First-principles data

Compound; Space group; System; Theory; Remark; Result; experiment
BC2N; P2221, no. 17; under uniaxial strain of -1% in the [001] direction; PBEsol; -; "lattice constant a 3.587 Å; length of lattice vector b 3.637 Å; lattice constant c 3.551 Å; mass density 3.500 g/cm^3; average distance from each atom to its closest neighbor 1.543 Å; shortest B–X distance (X in the first shell) 1.569 Å"; -
germanium selenide; -; 2D sheet, biaxial in-plane strain ε = +1.5%; LDA; -; "average distance from each atom to its closest neighbor 2.484 Å; thickness t measured between outermost atomic centres 2.589 Å; shortest Ge–X distance (X in the first shell) 2.484 Å; largest Ge–ligand distance in the first coordination shell 2.653 Å"; -
ilmenite CdTiO3; R-3; -1% biaxial strain in the (0001) plane; PBEsol; -; "lattice constant a 5.189 Å; lattice constant c 15.00 Å; mass density 5.932 g/cm^3; average distance from each atom to its closest neighbor 1.944 Å; shortest Cd–X distance (X in the first shell) 2.211 Å; largest Cd–ligand distance in the first coordination shell 2.404 Å"; unstrained CdTiO3 (ilmenite, R-3): a = 5.248, c = 14.906 Å (low-temperature form), density = 5.8 g/cm³
ThIrAl; P-62m, no. 189; -; PBEsol; -; average DOS within approximately ±0.2 eV of the Fermi level 0.586 states/eV per atom; -
zinc-blende AlAs; F-43m; +4.5% uniaxial strain along [001]; GFN1-xTB (tight binding); -; "E(ε) − E(0) 7.096 meV per atom; applied uniaxial stress (σ > 0 for tension) 2.493 GPa"; -
InAlNSb; R3m, no. 160; -; PET-MAD-S 1.6 (machine-learned potential); without LO-TO splitting; highest-frequency Γ mode without LO–TO splitting 683 cm⁻¹; -
CdHgTe2; Pmc21, no. 26; under uniaxial strain of +1.2% in the [100] direction; AM05; -; "E(ε) − E(0) 0.581 meV per atom; applied uniaxial stress (σ > 0 for tension) 0.458 GPa"; -
Ga6AlInP8; Pm, no. 6; under uniaxial strain of -1.6% in the [010] direction; PBE; -; "lattice constant a 6.838 Å; length of lattice vector b 3.870 Å; lattice constant c 13.07 Å; mass density 3.934 g/cm^3; average distance from each atom to its closest neighbor 2.383 Å; shortest In–X distance (X in the first shell) 2.498 Å"; -
cesium bismuthide; Fm-3m, no. 225; -; SevenNet-0 (machine-learned potential); -; volume per atom 49.7 Å³ per atom; -
KLiH2S2; P-4m2, no. 115; pressurized to 16 GPa; PBE0; -; calculated energy gap 3.22 eV; -
YLuGaN3; P3m1, no. 156; -; PBEsol; -; calculated direct band gap 1.644 eV; -
fcc tin; -; -; PBEsol; doubtful; total energy with respect to the diamond structure -2.98 meV per atom; -